Calculated properties

Compound; Symmetry; System; Functional; Remark; Result
Mg2Sc2Rh3; R-3m; -; DFT (PBEsol); -; electron-phonon resistivity at 300 K 11.8 μΩ cm
ordered Ga0.2Al0.8P0.2Sb0.8; R3m; -; hybrid DFT (HSE06); -; calculated minimum direct energy gap 0.781 eV
1T-HfSe2; P-3m1; -0.5% uniaxial strain along [0001]; r2SCAN+D3(BJ); -; "wavenumber of the lowest-lying optical phonon at the Brillouin zone centre (negative if imaginary) 106.7 1/cm; κl,avg (300 K) 9.224 W m-1 K-1; κL perpendicular to c at 300 K 12.54 W m-1 K-1; phonon thermal conductivity along the c-axis at 300 K 2.582 W m-1 K-1; direction-averaged lattice contribution to the thermal conductivity at 300 K with every element isotopically pure 9.323 W m-1 K-1"
In2B6N5P3; P3m1; -; DFT-LDA; -; density of states within about 0.4 eV of the Fermi energy 0.062 states/eV per atom
La2Ni2O3N; Fmmm; -; DFT (PBEsol); -; incompressibility 170 GPa
CH2N4; P1; -; vdW-DF3-opt1; -; wavenumber of the lowest-lying optical phonon at the Brillouin zone centre (negative if imaginary) 139.5 1/cm
GdKO2; R-3m; -; DFT (PBEsol); without LO-TO splitting; maximum zone-center phonon frequency (no LO-TO splitting) 489 1/cm
Sc2S; P63mc; -; hybrid DFT (HSE06); -; atomic volume 20.5 Å³ per atom
HfPtRhIn; F-43m; -; DFT-LDA; -; "density of states within about 0.2 eV of the Fermi energy 0.582 states/eV per atom; ⟨vF⟩ 5.127 10⁵ m/s"
Ru2CuAl; Pmmm; using the Pt2CuAl cell parameters; DFT (r2SCAN); -; "average nearest-neighbour interatomic distance 2.631 Å; average Ru-site bond length (12 nearest neighbors) 2.702 Å"
La3O4Br; P4/mmm; on the lattice of Ac3O4Br; r2SCAN+D4; -; calculated minimum direct energy gap 3.590 eV
ZnSeF; C2; +0.8% biaxial strain in the (001) plane; MACE-MPA-0+D3(BJ) (machine-learned potential); -; "ΔE vs. the undeformed cell 0.423 meV atom⁻¹; mean in-plane stress σ∥ (positive = tensile) 0.408 GPa"
ordered MgSe0.5Te0.5; P4/mmm; -; rev-vdW-DF2; -; formation energy from the elements -0.93 eV per atom
Zr5NbC2N4; Amm2; -; MACE-MPA-0 (machine-learned potential); -; incompressibility 211 GPa
ordered Rb0.8K0.2H; R-3m; -; DFT (PBEsol); -; calculated minimum direct energy gap 2.762 eV
Pd3Au; Pmm2; -; DFT (r2SCAN); -; formation energy from the elements -0.02 eV per atom
HfZrTiS2Se4; Cm; -; rev-vdW-DF2; -; formation energy from the elements -1.43 eV per atom
α-dilithium oxide; -; biaxially strained by -3% in the (110) plane; DFT (PBEsol); -; "wavenumber of the lowest-lying optical phonon at the Brillouin zone centre (negative if imaginary) 451.6 1/cm; κl,avg (300 K) 28.12 W m-1 K-1; direction-averaged lattice contribution to the thermal conductivity at 300 K with every element isotopically pure 29.28 W m-1 K-1"
Rh2CuGa; Fm-3m; -; PET-OMAD-S (machine-learned potential); -; atomic volume 12.9 Å³ per atom
Pb4Hg3S6Se; R3m; under 1 GPa; DFT (PBEsol); -; atomic volume 29.9 Å³ per atom
Li3TaSe4; P-43m; -; DD-RSH-CAM; -; calculated minimum direct energy gap 5.004 eV
CuZn3Te4; P-43m; -; PET-OMat-S (machine-learned potential); -; atomic volume 28.4 Å³ per atom
Ba4N2FBr; R-3m; -; DFT (r2SCAN); doubtful; "average electronic part of the relative permittivity 4.918; mean long-wavelength refractive index 2.218"
In2Al3N5; R3m; -; evGW0@r2SCAN; -; calculated band gap Eg 2.07 eV